DFT results

Crystal	Symmetry	Case	Functional	Remark	Result
TiMoTe4	P-3m1, no. 164	Se substituting for Te (site 1 of 4), 1/24 substitution	r2SCAN+rVV10	-	substitution energy E_sub -0.77 eV
SmNi2Ge2(1 0 0) surface	I4/mmm, no. 139	4.1-Å-thick slab	HSE12	-	work function Φ 3.80 eV
Mg7In2	P-31m, no. 162	neutral Mg-on-In antisite, 27-atom supercell	r2SCAN-L	-	near-Fermi-level density of states (DOS, window half-width ≈ 0.4 eV) 0.395 states/eV per atom
ScHfGe4	Amm2, no. 38	-	hybrid DFT (HSE06)	-	calculated band gap 0.00 eV
W3SnS4Se4	Pm	As substituting for S (site 1 of 4), 1 in 8	GFN1-xTB (tight binding)	-	near-Fermi-level density of states (DOS, window half-width ≈ 0.4 eV) 0.456 states/eV per atom
Ba2PtPd	P21/m, no. 11	-	SG4	-	wavenumber of the lowest-lying optical phonon at the Brillouin zone centre (negative if imaginary) 43.12 cm⁻¹
Hf3TiNi4Ga2Bi2	C2, no. 5	-	DFT (r2SCAN)	doubtful	calculated band gap 0.45 eV
LiAg3Ru2O6	C2/m, no. 12	Al substituting for Ru, 1/6 substitution	DFT (r2SCAN)	-	a-axis length 5.170 angstrom; b lattice parameter 8.947 angstrom; unit-cell parameter c 6.511 angstrom; avg. dopant–NN distance (6 neighbors) 1.914 angstrom; volumetric strain based on volume per atom -1.177 %